DFT results

[DFT (r2SCAN)] CuCd2InSe4 (space group No. 8), neutral Cu-on-Cd antisite defect (Cu_{Cd}) (site 1 of 2), simulation box of 32 atoms: theoretical HOMO-LUMO energy gap ΔE_HL = 0.000 eV
[HSE06+D3(BJ)] GaS (space group R-3m), Co substituting for Ga, 1 in 14: theoretical HOMO-LUMO energy gap ΔE_HL = 0.681 eV, net spin magnetisation per cell = 2 μ_B, largest local magnetic moment (spin contribution) = 2.296 μ_B